Computed values

crystal & space group & theory & remark & E_f [eV/atom] \\
\hline
NiPtCu6 & No. 129 & SevenNet-0 (machine-learned potential) & - & -0.05 \\
Ni2AuSn2 & P3m1 & RPA@r2SCAN & - & -0.20 \\
Zn2Sc3AlO8 & No. 166 & LAK & doubtful: it includes the strain energy of another functional's geometry & -3.15 \\
In2Zn2O5 & No. 164 & revTPSS & doubtful: it includes the strain energy of another functional's geometry & -1.32 \\
Mg2PbHg4Se7 & No. 160 & PET-OMat-S (machine-learned potential) & - & -0.51 \\
Mg2Pt3Si & No. 166 & PET-OMat-S (machine-learned potential) & - & -0.81 \\
MgSnZn2O4 & P2/m & PBEsol+D3(BJ) & doubtful: it includes the strain energy of another functional's geometry & -1.54 \\
KIrS2 & No. 164 & DFT (PBEsol) & - & -0.75 \\
orthorhombic Al2W3O12 & - & r2SCAN+D3(BJ)-ATM & - & -2.60 \\
NbV2As & No. 63 & r2SCAN meta-GGA & - & -0.47 \\
YInHf2O7 & Imma & DFT (PBEsol) & - & -3.02 \\
ZnHfO3 & Amm2 & RPA@r2SCAN & doubtful: it includes the strain energy of another functional's geometry & -2.54 \\
Ag4SbBi & No. 216 & r2SCAN meta-GGA & - & 0.15 \\
AuCd2InS4 & I-42m & r2SCAN meta-GGA & - & -0.59 \\
PtCo2GeSi2 & No. 38 & r2SCAN meta-GGA & - & -0.23 \\
Sc2Ni3MnGe4 & No. 115 & MS-PBEl & doubtful: it includes the strain energy of another functional's geometry & -0.60 \\
Pt5GaAs & P4/mmm & r2SCAN meta-GGA & - & -0.39 \\
Cu2CoGaSe4 & No. 121 & DFT (PBEsol) & - & -0.27 \\
HgPbF6 & No. 148 & r2SCAN+rVV10 & - & -1.93 \\
IrPtAg2Al4 & P4mm & DFT (PBEsol) & - & -0.48 \\
PbCd4Se5 & No. 44 & HSE06 hybrid DFT & - & -0.67 \\
CoLa2C2 & No. 139 & AM05 & doubtful: it includes the strain energy of another functional's geometry & 0.04 \\
SrAuO2 & Cmmm & HSE06 hybrid DFT & doubtful: it includes the strain energy of another functional's geometry & -1.42 \\
Mn2CoIn & F-43m & RPA@PBEsol & doubtful: it includes the strain energy of another functional's geometry & 0.04 \\
CaZn & No. 63 & RPA@r2SCAN & - & -0.19 \\
HfAs2 & No. 62 & HSE06 hybrid DFT & doubtful: it includes the strain energy of another functional's geometry & -0.90 \\
SnGa4S7 & No. 7 & MACE-MPA-0+D3(BJ) (machine-learned potential) & - & -0.76 \\
Mg4La4CdHg3In4 & No. 215 & DFT (PBEsol) & - & -0.45 \\
Hf3TiFe8 & No. 160 & DFT (PBEsol) & doubtful & -0.36 \\
Ta8Ge & I4/mmm & HSE06 hybrid DFT & - & -0.11 \\
Ac2SeTeCl2 & No. 164 & HSE06 hybrid DFT & - & -2.18 \\
CsRbP2O5 & No. 1 & r2SCAN meta-GGA & doubtful: it includes the strain energy of another functional's geometry & -2.14 \\